First-principles data

WNb5Al2 (P-4m2) / PET-OMat-S (machine-learned potential) / bulk modulus: 160 GPa